Crystal; Space group; Case; Theory; Remark; Result
Cu2MgSbS4; I-42m, tetragonal; -; v2-sregTM; -; density of states within about 0.4 eV of the Fermi energy 0.322 states/eV per atom
CdZn2S3; P31m; (10-10) surface, 5.8 Å film; HSE; -; calculated direct band gap 3.337 eV
Cs2HfF4Cl2; C2/m; S substituting for Cl, 1 in 8; HSE; -; "length of lattice vector a 13.43 Å; lattice parameter b 6.554 Å; c-axis lattice parameter 5.523 Å; mean separation between the doped site and its nearest neighbour (NN) 2.595 Å; change in cell volume per atom 1.059 %"
AuSrBa4; P21/m, monoclinic; -; MS0; doubtful: it includes the strain energy of another functional's geometry; enthalpy of formation -0.23 eV atom⁻¹
ScHfCuGa; F-43m; -; r²SCAN; -; "length of lattice vector a 6.552 Å; crystal density 8.423 g/cm³; mean NN distance 2.837 Å; shortest interatomic distance 2.837 Å"
Ga3NiRh2; P4/mmm, tetragonal; -; GGA-PBEsol; -; lowest optical phonon frequency at Γ (imaginary shown as negative) 83.59 1/cm
NiCeAs; P-6m2, hexagonal; -; TASK; -; maximum local spin moment 0.861 μB
Cd3MgS2Te2(010); Cm, monoclinic; 4.3 Å film; r²SCAN; -; surface energy σ 0.31 J m⁻²
lead dioxide; Pnma, orthorhombic; -; TM; doubtful: the average over energy may be far from the value at the Fermi level itself, and can even change the other way; density of states within about 0.4 eV of the Fermi energy 0.569 states/eV per atom
K2LaYO4; P2/m; Sr substituting for K (site 2 of 2), 1 in 8; r²SCAN; -; substitution energy E_sub 0.03 eV
Ni2CuAl4; R-3m; (11-20) surface, 10.1 Å film; optB88-vdW; doubtful: it includes the strain energy of another functional's geometry; surface energy σ 1.57 J m⁻²
GaAlO2; R-3m; -; r²SCAN+SOC; -; calculated gap between the highest occupied and lowest unoccupied levels 0.000 eV